Computed values

amorphous 4:1:1 indium-gallium-zinc oxide, O atom (bonded to 2 In and 1 Ga; to 3 In and 1 Ga without the defect; 3.48 Å from the defect) at an O vacancy holding one H (charge -1; as H on metal; the missing O was bonded to 4 In; nearest metals In at 1.8 Å, In at 2.1 Å, In at 2.5 Å, In at 2.5 Å and Ga at 3.4 Å) by r2SCAN meta-GGA (remark: such values missed their lab check; a learned potential made the glass; it may ionize in a larger cell; metals trap two of the electrons, and in HSE06 such forms are almost never as stable as charge +1) => nuclear quadrupole coupling constant C_Q of ¹⁷O 3.84 MHz, electric field gradient asymmetry parameter 0.76
elementary step CHCHCCHC* + * → CHCHCCH* + C* on Rh(100) by harmonic transition-state theory on optB88-vdW//rev-vdW-DF2 (remark: the same calculation in rev-vdW-DF2 missed its lab check on barriers) => 200 °C forward rate constant, log10(k/s⁻¹) 1.9, 300 °C forward rate constant, log10(k/s⁻¹) 3.9, 400 °C forward rate constant, log10(k/s⁻¹) 5.3, lg(k_rev/s⁻¹) at 300 °C, site-normalised, unit coverages -3.8
Si0.5Ge0.5(100)-(2×1), with one F on each dimer atom, etch step F(g) → F (on the site's own Si), with the surface's Si-Si parted (the first reaction of F• near the Si-Ge dimer bond of (*GeF)(*Si)2SiF), at a site where one Si atom starts bonded to F at 1.59, Si at 2.35, Si at 2.36, Ge at 2.47 Å, 1.22 nm² cell by RPBE//r²SCAN+rVV10 (remark: not checked against measurements; its electronic state is in doubt; one random arrangement of the alloy) => energy of reaction, separated reactants to product -3.23 eV
alpha-cristobalite SiO2 (101) surface, single silanol coverage 4.9 /nm², reaction O-SiMe3* + Zr(NMe2)4 → O-Zr(NMe2)3* + SiMe3(NMe2) (inhibitor's displacement; following O-H* + SiMe3(NMe2) → O-SiMe3* + HNMe2; the grafted Si is bonded to one O of the surface), surface cell area 1.63 nm² by ωB97M-V//r²SCAN+rVV10 (remark: not checked against measurements; a barrierless path may exist; the saddle may be that of another motion) => Ea from the adsorbed state 1.76 eV, TS energy vs. separated reactants 0.73 eV
Ba-doped polar orthorhombic Hf0.5Zr0.5O2 (Pca2₁) with Ba on 3.12% of cation sites and charge-compensating vacancies on 1.56% of O sites, polar-phase (001) in-plane lattice, ε∥ = -3%, this phase in its lowest-energy epitaxial orientation, single quasirandom Zr16Hf15BaO63 supercell by r2SCAN meta-GGA (remark: not checked against measurements) => calculated bandgap (counting any defect levels) 4.4 eV
uncoated hexagonal La2O3 (0001), ordered monolayer of the phosphonic acid C10H6F17O3P (R-PO(OH)2 → RPO3H* + H*, R = 1H,1H,2H,2H-perfluorodecyl, H* on a surface anion) by BEEF-vdW on rev-vdW-DF2 geometries (remark: not checked against measurements; a small difference, which magnifies errors; at one density or more, protons moved, so the layer isn't quite the equation's product; at one density or more, includes a rearrangement of the surface) => grafting energy per additional molecule between grafting densities of 2.49 and 2.99 nm⁻² (negative = favourable) -3.8 eV, grafting energy per additional molecule between grafting densities of 2.99 and 3.74 nm⁻² (negative = favourable) -2.6 eV
amorphous Ga-Zn oxide (Ga:Zn = 1:2), O atom (bonded to 1 Ga and 2 Zn; 3.45 Å from the defect) at an O vacancy holding one H (charge -1; as H on metal; the missing O was bonded to 1 Ga and 2 Zn; nearest metals Zn at 1.5 Å, Ga at 1.6 Å, Zn at 1.9 Å, Ga at 3.2 Å and Zn at 3.2 Å) by HSE06 on r²SCAN geometries (remark: such values missed their lab check; a learned potential made the glass; metals trap two of the electrons, and in HSE06 such forms are almost never as stable as charge +1; the sign means little, as η is near 1) => nuclear quadrupole coupling constant C_Q of ¹⁷O 4.83 MHz
4H-SiC in P63mc, interstitial Pt, 4H polytype, charge 0, atom: Si with 3 C at 1.79 to 2.05 Å and 1 Pt at 2.13 Å, 2.1 Å from the defect by r2SCAN meta-GGA => QTAIM atomic charge of Si in the ground state 2.54 e, Δq_Bader(Si) relative to the pristine bulk -0.20 e
PtAl in P213, freestanding 3.1 nm thick membrane with (110) surface orientation, made, 54 atomic planes, top and bottom Al-terminated, each 0.65 Å from the next Al/Pt plane as cut, 300 K, [001] transport direction, from projections on atom-centered spheres by r2SCAN meta-GGA => proportion of the total ballistic conductance G_bal in atomic plane 25 from the top (a plane of aluminum) 0.2 %, layer-resolved ballistic conductance fraction (layer 26 from the top, mixed Al–Pt plane) 1.9 %, proportion of the total ballistic conductance G_bal in atomic plane 27 from the top (a plane of platinum) 1.7 %, proportion of the total ballistic conductance G_bal in atomic plane 28 from the top (a plane of platinum) 1.7 %, layer-resolved ballistic conductance fraction (layer 29 from the top, mixed Al–Pt plane) 1.9 %, proportion of the total ballistic conductance G_bal in atomic plane 30 from the top (a plane of aluminum) 0.2 %
SiF4 adsorbed on bare GaAs(110), coverage 0.74 per nm², intact by rev-vdW-DF2//r²SCAN+rVV10 (remark: the same calculation in r2SCAN+rVV10 missed its lab check) => adsorption energy, negative when adsorption is favourable -0.26 eV
CCHCHCHC* → CCHCHCC* + H* on Al/Ru-terminated RuAl(110) by rev-vdW-DF2 => C-H bond length in the transition state (breaking bond) 1.53 Å, ν‡ (magnitude of the imaginary frequency, fixed slab) 795 cm^-1, Q_ads^TS (Bader, net) -1.69 e, ΔZPE‡ (forward) -0.20 eV
AlAs in F-43m, sheared along [11-2] on the (111) plane with hydrostatic pressure held at 8 GPa, remaining stresses relaxed, stress and strain referenced to the hydrostatically compressed crystal by RPBE (remark: not checked against measurements) => ideal shear strength (first maximum of the true stress) 4.04 GPa, critical engineering shear strain at the stress peak 28 %
the reaction SiHI2* → SiI2* + H* on Si-terminated Mo3Si(110) precovered with 11.8 Si per nm², 1.35 nm² cell by RPBE//rev-vdW-DF2 (remark: not checked against measurements; the surface itself rearranges; an adsorbed state may be short-lived) => reaction energy with each species adsorbed separately -0.19 eV
amorphous 1:2:1 indium-gallium-zinc oxide, O atom (bonded to 1 In, 1 Ga and 1 Zn; 3.06 Å from the defect) at an O vacancy holding one H (charge +1; as H on metal; the missing O was bonded to 2 In and 1 Ga; nearest metals Ga at 1.9 Å, In at 2.3 Å, In at 2.3 Å, Zn at 3.0 Å and In at 3.7 Å) by r2SCAN meta-GGA (remark: such values missed their lab check; a learned potential made the glass) => nuclear quadrupole coupling constant C_Q of ¹⁷O 5.20 MHz, electric field gradient asymmetry parameter 0.78
LaF3(0001) surface, ligand transfer F* + Zn(CH3)2 → CH3* + ZnF(CH3), which hands CH3 to a top La atom (originally bonded to 9 F), surface unit cell of 1.33 nm² by transition-state theory on ωB97M-V//r²SCAN+rVV10 (remark: r2SCAN+rVV10 missed its lab check on barriers; a lower path may exist; the products lie above the transition state) => common logarithm of the reaction frequency per free site in s⁻¹ at 150 °C, gas supplied at 1 Torr -14.3, common logarithm of the reaction frequency per free site in s⁻¹ at 250 °C, gas supplied at 1 Torr -11.2, common logarithm of the reaction frequency per free site in s⁻¹ at 350 °C, gas supplied at 1 Torr -9.1, log10 of the rate coefficient in s⁻¹ for crossing the activation barrier from the adsorbed state, 150 °C -10.5, log10 of the rate coefficient in s⁻¹ for crossing the activation barrier from the adsorbed state, 250 °C -6.0, log10 of the rate coefficient in s⁻¹ for crossing the activation barrier from the adsorbed state, 350 °C -2.9
gaseous Nb(SiH3)F4, name: tetrafluoro(silyl)niobium by binary-encounter-Bethe (BEB) theory on G0W0 levels//ωB97X-D3(BJ) (remark: not checked against measurements) => electron-impact ionization rate constant (Maxwellian EEDF, Te = 2 eV) 1.5e-16 m³/s, electron-impact ionization rate constant (Maxwellian EEDF, Te = 3 eV) 1.5e-15 m³/s, electron-impact ionization rate constant (Maxwellian EEDF, Te = 5 eV) 1.2e-14 m³/s, electron-impact ionization rate constant (Maxwellian EEDF, Te = 10 eV) 7.4e-14 m³/s
amorphous 1:3:6 indium-gallium-zinc oxide, Ga atom (bonded to 4 O; 3.87 Å from the defect) at an O vacancy holding one H (charge -1; as H on metal; the missing O was bonded to 1 Ga and 2 Zn; nearest metals Ga at 1.8 Å, Zn at 1.9 Å, Zn at 2.5 Å, Ga at 2.9 Å and Zn at 3.4 Å) by r2SCAN meta-GGA (remark: not checked against measurements; a learned potential made the glass; it may ionize in a larger cell; metals trap two of the electrons, and in HSE06 such forms are almost never as stable as charge +1; without the cell's charged background, about 0.2 eV higher per unit of positive charge; with the core hole its sign may differ) => initial-state Ga 1s core-level shift (CLS) from the mean Ga binding energy in the defect-free film 0.38 eV, Ga 1s binding energy shift in the initial-state approximation, relative to the same atom without the defect 0.03 eV
rutile GeO2 in P42/mnm, H-As pair (H_i–As_Ge), charge 0, C1 symmetry, atom: the defect's H, with 1 O as neighbours by r2SCAN meta-GGA => on-site IFC along the stiffest principal axis (rest of the lattice fixed) 40.7 eV/Å², middle eigenvalue of the on-site force-constant matrix with all other atoms held fixed 6.17 eV/Å², on-site force constant along the softest direction (all other atoms fixed) 1.84 eV/Å², harmonic zero-point energy difference (H minus D) 94 meV
TiCp2 adsorbed on Si/Ti-terminated Ti5Si3(0001) by rev-vdW-DF2 (remark: the program warned about an electronic state) => nearest-neighbour Ti_ads–Si_surf distance 2.50 Å, d_min(Ti_ads-Ti_surf) 2.70 Å, nearest-neighbour C_ads–Ti_surf distance 2.22 Å, longest Ti-C bond length in the adsorbate 2.60 Å, maximum C–C bond distance in the adsorbate 1.54 Å
hydrogen-occupied oxygen vacancy (one H) in amorphous SnO2 by DD-PBE0 (remark: a learned potential made the glass; not checked against measurements; in r2SCAN it would probably ionise first at some sites) => std. dev. over sites of the lowest single-hop barrier, H from metal to hydroxyl, charge +1 0.51 eV, lowest single-hop barrier, standard deviation over sites (q = +1, H moves among the metals) 0.81 eV
a shorted capacitor of polar (Pca21) HfO2 (001) between Ti-ended TiN(111) electrodes, 8 cation planes thick, rock-salt TiN strained to fit the film, abrupt single-domain model, polarization counted from cubic fluorite, polarized from bottom to top, with one O moved from the film's outermost layer into the electrode at the top interface, one per 79 Å², neutral cell, planes counted from the interface that the polarization points away from by r²SCAN+rVV10 (remark: not checked against measurements; an electrode reconstructed; the defect may be spread over several sites) => band shift ΔE in cation layer 1 (defective minus pristine, Fermi levels aligned) -0.01 eV, band shift ΔE in cation layer 2 (defective minus pristine, Fermi levels aligned) -0.04 eV, band shift ΔE in cation layer 3 (defective minus pristine, Fermi levels aligned) -0.05 eV, band shift ΔE in cation layer 4 (defective minus pristine, Fermi levels aligned) -0.06 eV, band shift ΔE in cation layer 5 (defective minus pristine, Fermi levels aligned) -0.09 eV, band shift ΔE in cation layer 6 (defective minus pristine, Fermi levels aligned) -0.12 eV
c-In2O3, vacancy-Ga pair (VIn–GaIn), q = -1, 6-fold coordinated In site, host In–O bond lengths 2.13–2.23 Å by r2SCAN meta-GGA (remark: such values missed their lab check) => initial-state O 1s BE shift vs. pristine bulk (one atom, 1.3 Å from defect center) -0.97 eV, initial-state O 1s BE shift vs. pristine bulk (one atom, 2.0 Å from defect center) 0.86 eV, initial-state O 1s BE shift vs. pristine bulk (one atom, 2.7 Å from defect center) -0.02 eV, initial-state O 1s core-level shift (CLS, binding-energy scale) from the perfect lattice for one atom in the shell 2.8 Å from the defect center, ranked 3rd of the shell's 3 site classes by decreasing value -1.34 eV, oxygen 1s initial-state chemical shift in binding energy, referenced to the perfect lattice, for the atom with the 2nd highest value among 3 distinct kinds lying 2.8 Å from the centre of the defect -0.47 eV, initial-state ΔEB(O 1s), defective minus perfect crystal, for a single atom 2.8 Å from the defect centre (highest signed value of 3 site types there) -0.04 eV
CH3N(CH3)CH2C(CH3)O adsorbed on Al/Cu-terminated θ-CuAl2(101) by rev-vdW-DF2 (remark: this method missed its lab check on binding energies) => free energy of adsorption with harmonic vibrational contributions at 200 °C and 10 Pa -0.46 eV, free energy of adsorption with harmonic vibrational contributions at 300 °C and 10 Pa -0.14 eV, free energy of adsorption with harmonic vibrational contributions at 400 °C and 10 Pa 0.19 eV
amorphous 2:1:2 indium-gallium-zinc oxide, In atom (bonded to 4 O; to 5 O without the defect; 2.46 Å from the defect) at an O vacancy with one H 2.2 Å away (charge -1; as H on metal; the missing O was bonded to 3 In and 1 Ga; the metals nearest to the vacant site are Ga at 1.6 Å, In at 2.2 Å, In at 2.5 Å, In at 2.5 Å and Ga at 3.4 Å) by LAK on r²SCAN geometries (remark: such values missed their lab check, which had only other elements; a learned potential made the glass; it may ionize in a larger cell; metals trap two of the electrons, and in HSE06 such forms are almost never as stable as charge +1) => ¹¹⁵In NQCC (C_Q) -241 MHz